First-principles data

With r2SCAN meta-GGA, we obtain for Ru2CoNi3Al6 [P3m1] a near-Fermi-level density of states (DOS, window half-width ≈ 0.4 eV) of 0.463 states/eV per atom.
With revM06, we obtain for S substituting for Br (2-fold site) in Rb2NaScBr6 [I4/m] (1 in 30) a calculated energy gap between occupied and unoccupied states of 3.339 eV, a net magnetic moment of the simulation cell (spin only) of 1 μ_B and a largest local magnetic moment (spin contribution) of 0.509 μ_B.
With rVV10, we obtain for a sheet of Bi5SbS3Te6 [Cm] (1 layer) an energy of cleavage of 0.38 J m-2.
Calculations on ordered Hf2.75Ti0.25N4 [Pm] with GGA-PBEsol (remark: doubtful) yield an ε∞ (isotropic average) of 10.57 and a directionally averaged long-wavelength refractive index of 3.251.
Calculations on MgTiIrGa [F-43m] with GGA-PBEsol yield a calculated Eg^dir of 1.169 eV.
With HSE06 hybrid DFT, we obtain for Mg substituting for Ti in CaTi2O4 [Cmcm] (1 in 12) an energy of substitution of -0.32 eV.
Calculations on V2NbTa2C5(110) surface [I4/mmm] (8.7 Å thick) with HSE06 hybrid DFT yield a work function φ of 3.75 eV.
Calculations on a neutral Ga-on-Zn antisite defect (Ga_Zn) (site 3 of 3) in ordered LaZn2Ga0.5Al1.5 [P-4m2] (30-site supercell, all Δμ = 0 relative to the elemental phases) with HSE06 hybrid DFT (remark: doubtful: it includes the strain energy of another functional's geometry) yield an E_form of -0.25 eV.